Calculated properties

1. VPd5 in Cmmm, (100) surface, 3.8 Å film: PBEsol+DMFT max. long-lived d moment (PM state) 1.480 μ_B, highest instantaneous on-site magnetic moment of the d electrons 2.251 μ_B, quasiparticle mass enhancement 1.928
2. half-Heusler TiPtGe in F-43m, substitutional chromium impurity at the titanium site, 25% Cr: PBEsol+DMFT max. long-lived d moment (PM state) 2.945 μ_B, highest instantaneous on-site magnetic moment of the d electrons 3.378 μ_B
3. tetragonal HfNi₂Si₂ in I4/mmm, substitutional copper impurity at the nickel site, 25% Cu: PBEsol+DMFT max. long-lived d moment (PM state) 0.045 μ_B, highest instantaneous on-site magnetic moment of the d electrons 0.954 μ_B
4. tetragonal La₂MnPt₄Si₃ in P-4m2, neutral lanthanum vacancy, 30-atom cell: PBEsol+DMFT (remark: not the ground state) max. long-lived d moment (PM state) 3.738 μ_B, highest instantaneous on-site magnetic moment of the d electrons 3.869 μ_B
5. rhombohedral Zr₄V₃Fe₃W₂ in R-3m: PBEsol+DMFT max. long-lived d moment (PM state) 0.854 μ_B, highest instantaneous on-site magnetic moment of the d electrons 2.001 μ_B, quasiparticle mass enhancement 1.588
6. defect chalcopyrite MnGa₂Se₄: PBEsol+DMFT max. long-lived d moment (PM state) 4.794 μ_B, highest instantaneous on-site magnetic moment of the d electrons 4.816 μ_B
7. tetragonal MnRh₄NiGa₂ in P4/mmm: PBEsol+DMFT max. long-lived d moment (PM state) 3.894 μ_B, highest instantaneous on-site magnetic moment of the d electrons 4.014 μ_B
8. monoclinic Nb₂NiAs in P2₁/m: PBEsol+DMFT max. long-lived d moment (PM state) 0.091 μ_B, highest instantaneous on-site magnetic moment of the d electrons 1.733 μ_B, quasiparticle mass enhancement 1.197